{"compound": "N at the coincidence interface of Ir(111) with N-terminated wurtzite AlN(000-1)", "system": "interfacial solute density of one atom per 0.77 nm², 4:3 surface cells in coincidence at 30°, AlN side strained by 1% and 1%", "method": "RPBE", "remark": "the same calculation in r2SCAN missed its lab check; an idealized interface, with no sites tried inside the AlN", "Rice-Wang strengthening energy per solute atom (positive = strengthening, negative = embrittling), solute remaining on the Ir surface [eV]": -2.71}
{"compound": "Al-site Cl at the commensurate NiAl(110)/TaN(0001) heterointerface, with TaN in the WC structure type and Ta-terminated", "system": "most favorable segregation site, 1 solute per 1.51 nm², supercell with 13:20 surface cells, rotation angle 16.1°, in-plane strains in TaN of 1.5% and -0.6%", "method": "DFT (r2SCAN)", "remark": "an idealized interface, with no sites tried inside the TaN", "r_min(Cl–Ni) measured from the solute [angstrom]": 2.13, "r_min(Cl–Ta) measured from the solute [angstrom]": 2.36, "r_min(Cl–Al) measured from the solute [angstrom]": 2.87, "QTAIM charge of the Cl solute [e]": -0.83, "Voronoi polyhedral volume of the Cl solute atom [Å3]": 14.8}
{"compound": "monoclinic hafnia", "system": "C–Ti complex (C_O–Ti_Hf), charge +4, at a 3-fold site of O, C1 symmetry, local vibrational mode: the highest of 3, mainly a stretch of O-C", "method": "HSE06 at r²SCAN's lattice", "remark": "its lab check passed, but had no case like this", "harmonic vibrational wavenumber [1/cm]": 1407}
{"compound": "gold (Au)", "space_group": "Fm-3m", "system": "bound vacancy–hydrogen pair, vacancy creation plus H insertion from a H2 gas reservoir, H–Au coordination number 3", "method": "r²SCAN+rVV10 on rescaled r²SCAN geometries", "remark": "not checked against measurements", "solution energy without ZPE correction [eV]": 1.14, "heat of solution with the ZPE correction calculated in r2SCAN [eV]": 1.15}
{"compound": "3C-silicon carbide", "system": "Mo-on-Si substitution (Mo_Si), neutral charge state, spin moment 2 μB, defect density 1×10²⁰ cm⁻³", "method": "PBEsol (partly with r²SCAN force constants) + T-matrix and Boltzmann transport", "remark": "the same calculation in r2SCAN missed its lab check; leaves out scattering by the defect's spin or reorientation; from a small supercell, whose images affect the defect strongly", "average phonon-defect scattering rate at 2 THz [ns⁻¹]": 1.0, "average phonon-defect scattering rate at 3 THz [ns⁻¹]": 17, "average phonon-defect scattering rate at 4 THz [ns⁻¹]": 630, "average phonon-defect scattering rate at 6 THz [ns⁻¹]": 66, "average phonon-defect scattering rate at 8 THz [ns⁻¹]": 86, "average phonon-defect scattering rate at 12 THz [ns⁻¹]": 82}
{"compound": "amorphous Ga-Zn mixed oxide with a molar Ga-to-Zn ratio of 1:5", "system": "O atom (neighbours Zn at 1.83 Å (which has 3 O), Zn at 1.89 Å (5 O), Zn at 1.94 Å (4 O); 3.22 Å from the defect) at an O vacancy (charge +2; the missing O was bonded to 4 Zn; nearest metals Zn at 2.3 Å, Zn at 2.7 Å, Zn at 2.8 Å, Zn at 3.4 Å and Zn at 3.7 Å)", "method": "DFT (r2SCAN)", "remark": "such values missed their lab check; a learned potential made the glass", "electric quadrupole coupling constant C_Q of the O-17 nucleus [MHz]": 3.60, "EFG tensor asymmetry": 0.63}
{"compound": "interstitial O in a-InGaZnO4 at a reduced density of 5.24 g/cm³", "system": "at a site where it rests at charge 0 as a peroxide ion, with O bonded to Ga at 1.87 Å, Zn at 2.11 Å, and O bonded to Ga at 1.91 Å, In at 2.54 Å, Fermi level at the conduction band minimum, against ½O2", "method": "DD-PBE0", "remark": "a learned potential made the glass; not checked against measurements, and a related check on crystals missed; a single hole may be bound too weakly; one site in one model; a lower form of another sort isn't counted", "charged-state formation energy (q = -1) [eV]": -0.04}
{"compound": "elementary step RhCl(CO)* → Rh(CO)* + Cl* at the Al/Rh-terminated (110) surface of RhAl", "method": "optB88-vdW//rev-vdW-DF2", "remark": "this method puts whole depositions too far uphill", "reaction energy for separately adsorbed reactants and products [eV]": 0.29}
{"compound": "BMe3 adsorbed on Ir(111), with a quarter layer of O in fcc hollows (2×2)", "system": "coverage 0.98 per nm², intact", "method": "vdW-DF2", "remark": "not checked against measurements", "adsorption energy, defined as E(adsorbate/surface) − E(surface) − E(free adsorbate) [eV]": -0.46}
{"compound": "AlMe2Cl adsorbed on α-quartz SiO2(0001) with 9.7 F per nm²", "system": "molecular adsorption, coverage 0.70 nm⁻²", "method": "HSE06-D3//r²SCAN+rVV10", "remark": "not checked against measurements; at best metastable, as a reacted form is lower in r2SCAN+rVV10", "E(adsorbate/surface) − E(surface) − ½E([AlMe2Cl]2) [eV]": 0.15}
{"compound": "P-substituted SnO2 (P42/mnm, Sn-site dopant fraction x = 4.17%, N_P = 1.1×10²¹ cm⁻³)", "system": "periodic neutral impurities, r2SCAN lattice of the undoped host, spin-orbit coupling neglected", "method": "LAK on r²SCAN geometries", "remark": "not checked against measurements", "Fermi level referenced to the CBM in the charged, jellium-compensated undoped cell with as many conduction electrons [eV]": 1.253}
{"compound": "Si(100)-(2×1), with one H on each dimer atom", "system": "band of the twist of CH2 bonded to two C (mixed with the twist of CH2 bonded to C and Si; one mode per cell) at the reacting site after the step Si-H* + Si(nPr)Cl3 → Si-Si(nPr)Cl2* + HCl, 1.2 nm² cell", "method": "r²SCAN+rVV10", "remark": "the product may have lower forms", "ω_harm [1/cm]": 1317, "vibrational wavenumber in the harmonic approximation with hydrogen exchanged for deuterium [1/cm]": 967}
{"compound": "electron-attachment-induced cleavage of vapor-phase SiH3(NCO) into neutral SiH2(NCO) and the atomic hydrogen anion", "method": "CCSD(T)//ωB97X-D3(BJ)", "remark": "not checked against measurements", "thermodynamic threshold energy at 0 K [eV]": 3.20}
{"compound": "bixbyite indium(III) oxide", "system": "Ru-on-In substitution (Ru_In), charge +2, spin 3/2, on the In site with 6 O at a mean 2.18 Å, about S6 symmetry, nucleus: In with 6 O at 2.10 to 2.33 Å, 3.36 Å from the atom with the most spin, mean of 6 alike", "method": "hybrid DFT (HSE06)", "integrated spin magnetization in the atom's Voronoi volume [electrons]": 0.008, "atomic s spin population ρs (PAW sphere) [electrons]": 0.003, "Np↑ − Np↓ in the atom's PAW sphere [electrons]": 0.005, "Nd↑ − Nd↓ in the atom's PAW sphere [electrons]": 0.002}
{"compound": "dissociative ionization of gas-phase SiH2I by electron impact to give SiHI⁺ + H + 2e⁻", "method": "ωB97M-V//ωB97X-D3(BJ)", "remark": "not checked against measurements", "thermodynamic threshold energy at 0 K [eV]": 11.19}
{"compound": "4-formula-unit perovskite SrTiO3 cell containing 1 Al and 1 Nb in place of Ti atoms", "system": "minimum-energy configuration among those sampled, fully optimized, P4/m symmetry, a ≤ b ≤ c in pseudocubic notation", "method": "DFT (LDA)", "remark": "the same calculation in r2SCAN+rVV10 missed its lab check; omits the quantum motion that keeps real SrTiO3 non-polar", "soft-mode frequency along the a axis [1/cm]": 103, "frequency of the soft mode polarized along b [1/cm]": 103, "c-axis soft-mode frequency [1/cm]": 117, "soft-mode fraction of the ionic dielectric constant along a": 0.25, "soft-mode fraction of the ionic dielectric constant along b": 0.25, "soft-mode fraction of the ionic dielectric tensor component ε_ion,cc": 0.80}
{"compound": "aqueous cleavage of the Si-Si bond of SiF-Si under the dimer of a nine-atom cage cut from Si(100) and capped with H (a cluster model of silicon) by water", "system": "neat H₂O, direct path not via an adduct, 3 added explicit H₂O", "method": "B3LYP-D4/C-PCM", "remark": "this method missed its lab check; a structure keeps a stray imaginary mode; the vibrations don't confirm a saddle; a lower path may exist", "free energy difference at 25 °C between the two points that fix the ωB97M-V barrier (upper minus lower) [kJ mol⁻¹]": 110.6}
{"compound": "gaseous InMe2(hfac)", "system": "name: (hexafluoroacetylacetonato)dimethylindium", "method": "r²SCAN-D4//ωB97X-D3(BJ)", "remark": "not checked against measurements", "vertical ionisation energy (VIE) [eV]": 8.95, "adiabatic IE [eV]": 8.58, "vertical electron affinity (VEA) [eV]": 1.11, "EA_ad [eV]": 1.81, "anion vertical detachment energy [eV]": 2.27}
{"compound": "(O2)_i in amorphous In–Ga–Zn–O (In:Ga:Zn = 2:3:1)", "system": "cavity-adjacent position occupied in the 0 charge state by spin-triplet O2, both O atoms uncoordinated by metal", "method": "DFT (r2SCAN)", "remark": "a learned potential made the glass; not checked against measurements, and a related check on crystals missed; one site in one model; includes a lasting rearrangement of the glass", "(0/-2) level's depth below the conduction band minimum [eV]": 0.59, "(-1/-2) level's depth below the conduction band minimum [eV]": 0.62}
{"compound": "splitting of Al(C2H5)3Br* into Al(C2H5)2Br* and C2H5* on the Al3Ti(110) surface with aluminum as the outermost layer", "method": "RPBE//rev-vdW-DF2", "remark": "only an estimate, as no saddle converged; a reactant or product has no intact minimum", "reaction barrier measured from the adsorbed reactant [eV]": 0.33}
{"compound": "a 4-layer stack of BN in Ab Ca Ac Cb stacking", "system": "sites lettered from the bottom, anions in capitals", "method": "rev-vdW-DF2 with spin-orbit coupling", "remark": "not checked against measurements", "fraction of the CBM state localized on layer 1 from the bottom [%]": 15, "fraction of the CBM state localized on layer 2 from the bottom [%]": 35, "fraction of the CBM state localized on layer 3 from the bottom [%]": 35, "fraction of the CBM state localized on layer 4 from the bottom [%]": 15}
{"compound": "gas-phase dissociation TaF5(NMe3)⁺ (in loosely held pieces) → TaF4(NMe3) + F⁺", "method": "ωB97M-V//ωB97X-D3(BJ)", "remark": "not checked against measurements", "dissociation energy (T = 0 K) [eV]": 14.75}
{"compound": "CrB-type zirconium monosilicide", "method": "DFT (PBEsol)", "remark": "not checked against measurements", "Sharvin conductance per unit area through the (001) plane [×10¹⁵ S/m²]": 0.353, "Sharvin conductance per unit area through the (100) plane [×10¹⁵ S/m²]": 0.315, "Sharvin conductance per unit area through the (010) plane [×10¹⁵ S/m²]": 0.310, "Sharvin conductance per unit area through the (110) plane [×10¹⁵ S/m²]": 0.321, "Sharvin conductance per unit area through the (101) plane [×10¹⁵ S/m²]": 0.310, "Sharvin conductance per unit area through the (011) plane [×10¹⁵ S/m²]": 0.356}
{"compound": "SiH3OCH(CH2N(CH3)2)(CH3) adsorbed on Ni-terminated δ-Ni2Si(100) (axes b < a < c)", "method": "rev-vdW-DF2", "remark": "some starts fell apart, so it may be short-lived", "minimum adsorbate–surface N–Ni distance [angstrom]": 2.06, "minimum adsorbate–surface Si–Ni distance [angstrom]": 2.26, "minimum adsorbate–surface H–Ni distance [angstrom]": 1.55, "d_C–C of the adsorbed species [angstrom]": 1.52, "longest intra-adsorbate C-N bond length [angstrom]": 1.50, "intra-adsorbate C–O bond length [angstrom]": 1.43}